Computed values

Within r2SCAN+rVV10 with HSE06 band edges + a hydrogenic model with r2SCAN's band mass, an Ag-on-Sb substitution in alpha-Sb$_{2}$Te$_{3}$ (remark: an unsure finite-size correction; spin-orbit coupling matters here, and is left out; less sure for a partly filled d or f shell; this method missed its lab check) is found to have an ε(0/-1) − E$_{v}$ of 0.00 eV, an E$_{c}$ − ε(0/-1) of 0.43 eV, an ε(-1/-2) − E$_{v}$ of 0.00 eV and an E$_{c}$ − ε(-1/-2) of 0.43 eV.
Within r2SCAN, an O atom (bonded to 2 Ga and 1 Zn at 1.84 to 1.96 Å) in amorphous Ga-Zn mixed oxide with a molar Ga-to-Zn ratio of 1:1 (pristine structure from quench run 6) (remark: such values missed their lab check; a learned potential made the glass) is found to have a ¹⁷O NMR quadrupolar coupling parameter C_Q of 4.60 MHz and a η$_{Q}$ of 0.23.